First-principles data

Calculations on a C_i center in monoclinic GeSi3Ti4 (P2_1/m) with GGA-PBEsol yield an interstitial carbon binding energy of -1.47 eV, an effective volume of one added carbon atom of 4.5 Å^3 and a M_tot(host cell + one C atom) − M_tot(host cell) of 0.00 μB.
Calculations on a C_i center in trigonal SeTe4Zn5 (P3m1) with r2SCAN+rVV10 (remark: with the framework broken) yield an interstitial carbon binding energy of -4.45 eV.
Calculations on a C_i center in hexagonal AlC3Ta4 (P6_3/mmc) with r²SCAN yield an interstitial carbon binding energy of -0.42 eV, an effective volume of one added carbon atom of 3.6 Å^3 and a M_tot(host cell + one C atom) − M_tot(host cell) of 0.00 μB.
With r²SCAN, we obtain for a C_i center in rhombohedral Al7Ta6 (R-3m) an interstitial carbon binding energy of -0.99 eV, an effective volume of one added carbon atom of 9.6 Å^3 and a M_tot(host cell + one C atom) − M_tot(host cell) of 0.00 μB.
Calculations on a C_i center in hexagonal BBiHf2 (P6_3/mmc) with r²SCAN (remark: with the framework broken) yield an interstitial carbon binding energy of -1.16 eV.
Calculations on interstitial C in WMo (Fd-3m) with r²SCAN (remark: sensitive to the k-mesh) yield an interstitial carbon binding energy of -1.71 eV.
With r2SCAN+rVV10, we obtain for interstitial C in Hg2Cd2ZnTe5 (I-4m2) an interstitial carbon binding energy of -4.53 eV, an effective volume of one added carbon atom of -6.0 Å^3 and a M_tot(host cell + one C atom) − M_tot(host cell) of 0.00 μB.
Calculations on a C_i center in monoclinic O2Ti5 (C2/c) with r²SCAN yield an interstitial carbon binding energy of 1.55 eV, an effective volume of one added carbon atom of 3.8 Å^3 and a M_tot(host cell + one C atom) − M_tot(host cell) of 0.00 μB.
With r²SCAN, we obtain for a C_i center in rhombohedral GaInO2 (R-3m) (remark: may include the filling of a band) an interstitial carbon binding energy of -5.10 eV.
With r²SCAN, we obtain for a C_i center in orthorhombic OPbZr3 (Cmcm) (remark: with one O atom pushed out of its site, with the framework broken) an interstitial carbon binding energy of 1.91 eV.
With r²SCAN, we obtain for a C_i center in cementite-type BFe3 an interstitial carbon binding energy of -1.53 eV, an effective volume of one added carbon atom of 4.9 Å^3 and a M_tot(host cell + one C atom) − M_tot(host cell) of -1.33 μB.
Calculations on a C_i center in hexagonal GaN3Zr4 (P6_3/mmc) with r²SCAN yield an interstitial carbon binding energy of -1.57 eV, an effective volume of one added carbon atom of 5.8 Å^3 and a M_tot(host cell + one C atom) − M_tot(host cell) of 0.00 μB.